DFT-r2SCAN gives BaMg2Ga2N4 [Cm] an elastic constant C44 of 85.2 GPa, an elastic constant C55 of 92.7 GPa, an elastic constant C66 of 88.1 GPa, an elastic constant C15 of 7.6 GPa, an elastic constant C25 of 1.5 GPa and an elastic constant C35 of -10.2 GPa.
r²SCAN+rVV10 predicts that C10H8Br2HgN2S2 [C2/c] has an elastic constant C46 of -1.1 GPa.
r²SCAN+rVV10 gives C4H14F4N2O2V [P-1] an elastic constant C45 of -1.1 GPa, an elastic constant C46 of 0.9 GPa and an elastic constant C56 of -0.4 GPa.
DFT-r2SCAN predicts that MgHfCu4 [F-43m] has an elastic constant C11 of 202 GPa, an elastic constant C12 of 99.2 GPa and an elastic constant C44 of 78.0 GPa.
DFT-r2SCAN predicts that CaZr4N5 [Immm] has an elastic constant C44 of 146 GPa, an elastic constant C55 of 187 GPa and an elastic constant C66 of 143 GPa.
DFT-r2SCAN gives RhPd6Pt [P4/mmm] an elastic constant C11 of 253 GPa, an elastic constant C12 of 174 GPa, an elastic constant C13 of 169 GPa, an elastic constant C33 of 252 GPa, an elastic constant C44 of 94.7 GPa and an elastic constant C66 of 102 GPa.
r²SCAN+U predicts that MgFe2O4 [Cmcm] has an elastic constant C11 of 396 GPa, an elastic constant C12 of 89.4 GPa, an elastic constant C13 of 91.4 GPa, an elastic constant C22 of 359 GPa, an elastic constant C23 of 139 GPa and an elastic constant C33 of 322 GPa.
DFT-r2SCAN gives TaNbB [Cmcm] an elastic constant C11 of 405 GPa, an elastic constant C12 of 145 GPa, an elastic constant C13 of 167 GPa, an elastic constant C22 of 406 GPa, an elastic constant C23 of 136 GPa and an elastic constant C33 of 438 GPa.